Calculated properties

Calculations on the etch step (*Si)2(*SiH)SiH + MeOH(g) → (*Si)2(*SiH)Si(OCH3) + H2(g) (MeOH replacing H) on (2×1) Si(100) with H on every dimer atom, one each (1.18 nm² cell) with ωB97M-V//r2SCAN+rVV10 with a CCSD(T) cluster correction (remark: r2SCAN+rVV10 missed its lab check on barriers) yield a barrier height measured from the adsorbed state of 1.72 eV, a ΔETS (relative to the separated reactants) of 1.40 eV, a reverse activation energy from the adsorbed products of 2.20 eV and a highest overall barrier between any state and a later state, with the desorption step counted of 1.72 eV. With PBEsol, we obtain for La3Ge3Cl2 [C2/m, #12] (r2SCAN structure, axes b < c < a) (remark: without dispersion, so weakly bound layers or chains may lie too far apart) a ρ·λ (constant-MFP model, with ρ taken as 3/Tr σ) of 52.6 ×10⁻¹⁶ Ω m².